The reaction Si-H* + SiH3(NiPr2) → Si-SiH3* + HNiPr2 (ligand exchange on a hydrogen-ended surface) on Si(100) (2×1) surface with two H per dimer, one on each dimer atom (1.18 nm² cell) was studied in ωB97M-V//r2SCAN+rVV10 with a CCSD(T) cluster correction (remark: not checked against measurements), where its activation barrier (from the adsorbed state) equals 1.10 eV, its transition-state energy (relative to the separated reactants) equals 0.58 eV, its reverse barrier (from the adsorbed products) equals 0.92 eV and its overall barrier (largest rise from any state to a later one, desorption included) equals 1.10 eV.
Within B2GP-PLYP-D3(BJ)//ωB97X-D3(BJ), the gas-phase dissociative ionization e⁻ + Ti(NMe2)2 → Ti(NMe2)⁺ + NMe2 + 2 e⁻ (remark: not checked against measurements; an electronic state is unsure) is found to have a thermochemical threshold energy at 0 K of 9.51 eV.
Within r2SCAN molecular dynamics, one impact of a neutral 50 eV Ar atom on rearranged form of amorphous SiO2 with F (incident along the normal, aimed at a point 0.1 Å from the middle of the widest gap between the top atoms, on a line that passes 1.84 Å from F 0.5 Å below the top and 1.56 Å from O 1.2 Å below the top, slab at 0 K, at the moment of the greatest force on the projectile) (remark: one trajectory, not a mean; a learned potential made the glass) is found to have a force on the projectile of 31.8 eV/Å, a distance from the projectile to the nearest O atom of 1.58 Å, a depth of the projectile (below the host's highest atom, negative above it) of 3.35 Å and a kinetic energy of the projectile of 17.63 eV.
Within r2SCAN+rVV10, one Al atom on free-standing monolayer 1H-MoS2 with a 21.8° tilt boundary of pentagons and heptagons, with S-S bonds (at the transition state for passing through) (remark: the spin state depends on the k-mesh; the highest hop lies on one face, not in the crossing) is found to have a Hirshfeld moment of Al of 0.01 μB and a net spin moment of 3 μB.
An H atom (neighbours Ga at 1.71 Å (which has 4 O), Ga at 1.77 Å (4 O); nearest O at 2.65 and 2.66 Å) at an O vacancy holding one H (charge +1; as H on metal; the missing O was bonded to 3 Ga; nearest metals Ga at 1.7 Å, Ga at 1.9 Å, Ga at 2.5 Å, Ga at 3.1 Å and Ga at 3.5 Å) in glassy Ga2O3 was studied in HSE06 on r2SCAN geometries (remark: such values missed their lab check, which had only other elements; a learned potential made the glass), where its quadrupole coupling C_Q of ²H equals 0.065 MHz and its field-gradient asymmetry η equals 0.37.
CH3N(CH)CCHN(CH2)CH2 adsorption on Ni-terminated δ-Ni2Si(100), axes ordered b < a < c was studied in rev-vdW-DF2 (remark: this method missed its lab check), where its formation energy (against CH4(g), NH3(g) and H2(g)) equals 7.34 eV.
The reaction RuCpEt(CO)2 → Ru(C5H5)Et(CO)* + CO* (RuCpEt(CO)2 = dicarbonyl(cyclopentadienyl)(ethyl)ruthenium) on bare Cu(111) surface (0.88 nm² cell, gas at 10 Pa) was studied in transition-state theory on optB88-vdW//r2SCAN+rVV10 (remark: r2SCAN+rVV10 missed its lab check on sticking probabilities; the product can fall back, so it assumes a further step that takes 1 s), where its log10 of the net rate per site in s⁻¹, ignoring competing reactions (150 °C) equals -6.6, its log10 of the net rate per site in s⁻¹, ignoring competing reactions (250 °C) equals -8.0, its log10 of the net rate per site in s⁻¹, ignoring competing reactions (350 °C) equals -8.9 and its log10 of the net rate per site in s⁻¹, ignoring competing reactions (450 °C) equals -9.6.
The Ru_Al–F_Al pair (with F off-center) in Al in Fm-3m (108-site supercell, 4.46 Å apart, on lattice sites 4.88 Å apart, sharing 1 host neighbour, F beside 3 Al) was studied in DFT (r2SCAN), where its change in the relaxation volume on pairing equals 1.7 Å³, its largest displacement of a host atom equals 0.21 Å, its Bader charge of Ru equals -3.22 e, its shortest Ru-Al distance equals 2.69 Å, its displacement of Ru off the lattice site equals 0.10 Å and its Bader charge of F equals -1.05 e.
Within optB88-vdW//rev-vdW-DF2, CH2 adsorbed on the mixed aluminum/nickel-terminated (110) face of NiAl already covered with 8.5 CH3 species per square nanometer (0.94 nm² cell) (remark: the same calculation in rev-vdW-DF2 missed its lab check on clean surfaces; the layer rearranges into a higher form than its reference, and a lower one may exist) is found to have a formation energy (against CH4(g) and H2(g)) of 2.08 eV and a change in adsorption energy from the clean surface (positive if weaker) of 0.58 eV.
Within r2SCAN+rVV10, the reaction Hf-N-H* + Ti(NMe2)4 → Hf-N-Ti(NMe2)3* + HNMe2 (next cycle's ligand exchange; following N-H* + HfCl4 → N-HfCl3* + HCl and then N-HfCl3* + NH3 → N-HfCl2(NH2)* + HCl and then N-HfCl2(NH2)* + NH3 → N-HfCl(NH2)2* + HCl and then N-HfCl(NH2)2* + NH3 → N-Hf(NH2)3* + HCl; the grafted Hf is bonded to one N and two NH2 of the surface) on β-Si3N4(0001) with 6.0 NH2 and 6.0 NH per nm² (1.50 nm² cell) is found to have a zero-point correction to the activation barrier (from the adsorbed state) of -0.08 eV, a zero-point correction to the transition-state energy (relative to the separated reactants) of -0.08 eV, a zero-point correction to the adsorption energy before reaction of 0.00 eV and a zero-point correction to the reaction energy (from the separated reactants to the separated products) of 0.01 eV.
the aqueous cleavage of the Si-O bond of Si(OH)F2-OSiH3 (a cluster model of SiO2) by NH2O⁻ (3 further explicit waters, etchant at 1 mol/L, an alternative to the lowest path found, associative path) was studied in ωB97M-V/C-PCM//B3LYP-D4 (remark: this method missed its lab check), where its Gibbs energy barrier at 25 °C (largest rise from the reactants or any minimum reached first) equals 91.7 kJ/mol.
Within a collision-limit estimate on r2SCAN-D4//PBE0-D3(BJ), the gas-phase reaction InH2(NMe2) → InH(NMe2) + H (remark: not checked against measurements) is found to have a log10 of an upper bound on the high-pressure rate constant in s⁻¹ (200 °C) of -15.0, a log10 of an upper bound on the high-pressure rate constant in s⁻¹ (300 °C) of -9.4 and a log10 of an upper bound on the high-pressure rate constant in s⁻¹ (400 °C) of -5.5.
A Cl atom (bonded to Mo) of intact adsorbed MoCl5 on pristine Ru(0001) (coverage 0.99 per nm²) was studied in r2SCAN on r2SCAN+rVV10 geometries, where its Bader charge of Cl (ground state) equals -0.53 e.
Within PBEsol on rescaled r2SCAN geometries, an O_i center in Zr in P63/mmc (most stable site, O next to 6 Zr, O taken from O2 gas) (remark: the same calculation in r2SCAN missed its lab check on heats of solution) is found to have a solution energy (without zero-point energy) of -5.77 eV and a solution energy (with zero-point energy from r2SCAN) of -5.74 eV.
Within harmonic transition-state theory on r2SCAN+rVV10//rev-vdW-DF2, the reaction SiCl2I* → SiClI* + Cl* on Si/Ti-terminated C54-TiSi2(131) (axes a < b < c) (remark: the same calculation in rev-vdW-DF2 missed its lab check on barriers; the saddle is mainly another motion than the bond's breaking; further bonds break past the saddle) is found to have a log10 of the forward rate constant in s⁻¹ (200 °C) of 7.5, a log10 of the forward rate constant in s⁻¹ (300 °C) of 8.4, a log10 of the forward rate constant in s⁻¹ (400 °C) of 9.0 and a log10 of the backward rate constant in s⁻¹ (300 °C, per site at unit coverages) of -3.4.
Within B2GP-PLYP-D3(BJ)//ωB97X-D3(BJ), the gas-phase dissociation SiCl4(NHMe2) → SiCl3(NHMe2) + Cl (remark: not checked against measurements) is found to have a bond dissociation energy at 0 K of 4.15 eV.